DFT results

Task: estimate the WC result for Co3Ge2S2 (R-3m, #166).
Answer: density of states within about 0.4 eV of the Fermi energy 0.612 states/eV per atom, degree of spin polarisation around EF 4.21 % and largest on-site spin moment 0.113 μ_B

Task: estimate the TPSS result for Hf replacing La in LaB4C2 (Amm2, #38) (sublattice concentration 1/4).
Answer: density of states within about 0.4 eV of the Fermi energy 0.183 states/eV per atom

Task: estimate the vdW-DF-cx result for Sc3CdC (Pm-3m, #221) (remark: doubtful).
Answer: density of states within about 0.4 eV of the Fermi energy 0.892 states/eV per atom

Q: What does rSCAN give for ZrTi2H3 (Ama2, #40)?
A: The density of states within about 0.4 eV of the Fermi energy is 0.576 states/eV per atom.

Q: What does DFT (LDA) give for a neutral N interstitial defect in CoNiSi4 (Pmmn, #59) (calculated in a cell of 24 atoms)?
A: The density of states within about 0.4 eV of the Fermi energy is 0.181 states/eV per atom.

Q: What does DFT-r2SCAN give for cuprostibite (dicopper antimonide)?
A: The density of states within about 0.4 eV of the Fermi energy is 0.281 states/eV per atom.

Task: estimate the DFT-PBEsol result for Zn replacing Fe in Heusler VFe2Al (sublattice concentration 1/16).
Answer: density of states within about 0.4 eV of the Fermi energy 0.376 states/eV per atom

Q: What does DFT-PBE give for a neutral Ru vacancy in TiRuO4 (P-421m, #113) (calculated in a cell of 24 atoms)?
A: The density of states within about 0.4 eV of the Fermi energy is 0.523 states/eV per atom.

Q: What does DFT-PBE give for Ru replacing Cr (site 2 of 4) in HfTaCr4N6 (P3m1, #156) (8.33% Ru doping) (remark: not the ground state)?
A: The density of states within about 0.4 eV of the Fermi energy is 0.565 states/eV per atom, the degree of spin polarisation around EF is 25.71 %, the net spin magnetization integrated over the cell is 21.97 μ_B and the largest on-site spin moment is 1.814 μ_B.

Q: What does DFT-r2SCAN give for substitutional Pt in face-centered cubic elemental silver (sublattice concentration 1/27) (remark: doubtful)?
A: The density of states within about 0.4 eV of the Fermi energy is 0.242 states/eV per atom.

Q: What does DFT-PBEsol give for B1 silver(I) fluoride (remark: doubtful)?
A: The density of states within about 0.4 eV of the Fermi energy is 0.182 states/eV per atom.

Q: What does DFT-PBEsol give for a neutral Nb vacancy in TiNbCN (R3m, #160) (calculated in a cell of 28 atoms)?
A: The density of states within about 0.4 eV of the Fermi energy is 0.286 states/eV per atom.